## As$_{2}$Ca$_{2}$OSr$_{2}$ in #35
rev-vdW-DF2 results
electron effective mass m*: 0.27 m_e

## AuCu$_{7}$O$_{4}$ in #10
PBE results
remark: doubtful: the gap is so narrow that the bands may be inverted
electron effective mass m*: 1.33 m_e

## NbO$_{8}$TaY$_{2}$ in #5
PBEsol results
electron effective mass m*: 2.38 m_e

## CdMgO$_{3}$Zn in #156, -1.5% [1$\bar{1}$00] uniaxial strain
PBE+D3(BJ) results
electron effective mass m*: 0.19 m_e

## TiSi3O8 in R3m, +2.25% shear strain between [0001] and [1-100]
LDA results
remark: doubtful: the differences between the cells may be largely numerical noise or rounding
electron effective mass m*: 4.38 m_e

## GeO$_{6}$Si$_{2}$ in #21, (100)-plane biaxial strain: +2%, cell clamped out of plane
PBEsol results
electron effective mass m*: 0.53 m_e

## InKSe$_{2}$ in #122, biaxially strained by +1% in the (001) plane
PBEsol+D3(BJ) results
electron effective mass m*: 0.26 m_e

## Al$_{2}$Ga$_{3}$InN$_{6}$ in #8, (010)-plane biaxial strain: +3%, cell clamped out of plane
PBEsol results
electron effective mass m*: 0.16 m_e

## BaSb$_{2}$Te$_{4}$, two-dimensional crystal
r2SCAN results
electron effective mass m*: 0.13 m_e

## O$_{6}$PbSrZr$_{2}$ in #123
r2SCAN results
remark: doubtful
electron effective mass m*: 0.82 m_e

## BrCsFTl in #99
r2SCAN results
electron effective mass m*: 0.47 m_e

## C$_{2}$N$_{2}$S$_{2}$Sr in #15
PBEsol results
remark: doubtful
electron effective mass m*: 1.58 m_e

## InN$_{2}$Sc in #164
LDA results
electron effective mass m*: 0.36 m_e

## In$_{3}$O$_{6}$Sc in #155
PBE results
electron effective mass m*: 0.26 m_e

## CdMgO$_{4}$Zn$_{2}$ in #6, -1% [001] uniaxial strain
PBE+D3 results
electron effective mass m*: 0.17 m_e

## Cd$_{2}$MgTe$_{4}$Zn in #8
vdW-DF-C09 results
electron effective mass m*: 0.09 m_e

## LiO$_{2}$P in #156
PBE+D3(BJ) results
electron effective mass m*: 1.21 m_e

## Al$_{3}$As$_{2}$P in #119
PBEsol results
remark: doubtful
electron effective mass m*: 0.32 m_e

## CsKMgSe2 in P-4m2, at 4.5 GPa
GLLB-SC results
electron effective mass m*: 0.48 m_e

## B$_{2}$CaO$_{6}$Pt in #148, (10$\bar{1}$0)-plane biaxial strain: +1.5%, cell clamped out of plane
SCAN results
remark: doubtful
electron effective mass m*: 2.47 m_e

## ReO3-type scandium fluoride
PBEsol results
remark: doubtful
electron effective mass m*: 1.55 m_e

## LuTaO$_{4}$ (lutetium tantalate) in #31, with the lattice vectors of ScTaO$_{4}$
r2SCAN results
remark: doubtful: the result may have an error that comes from the set-up or the analysis
electron effective mass m*: 0.78 m_e

## HgLa$_{4}$MgSe$_{8}$ in #82
PBE+D3(BJ) results
electron effective mass m*: 0.20 m_e

## NbO$_{4}$Sb in #65
PBE results
remark: doubtful: the gap is so narrow that the bands may be inverted
electron effective mass m*: 0.22 m_e

## Ge$_{2}$SSe in #31
LDA results
electron effective mass m*: 0.28 m_e

## cubic hafnium oxide
PBE+rVV10L results
electron effective mass m*: 0.83 m_e

## InO$_{6}$ScZn$_{3}$ in #160
LDA results
electron effective mass m*: 0.23 m_e

## BaHfO$_{9}$Si$_{3}$ in #188, biaxially strained by +1.6% in the (0001) plane
PBEsol results
electron effective mass m*: 0.56 m_e

## In$_{2}$LuN$_{4}$Sc in #8
r2SCAN results
electron effective mass m*: 0.18 m_e

## NiAs-type barium oxide in #194, -1.6% [1$\bar{1}$00] uniaxial strain
PBEsol results
remark: doubtful
electron effective mass m*: 0.53 m_e
experiment: unstrained BaO (phase not stated): electron mass 0.59 m_e (600 K, Hall mobility)

## GaS$_{6}$Ti$_{2}$Tl in #25
RPBE results
remark: doubtful: the gap is so narrow that the bands may be inverted
electron effective mass m*: 0.84 m_e

## Cd$_{6}$Se$_{5}$Te in #146
PBEsol results
electron effective mass m*: 0.05 m_e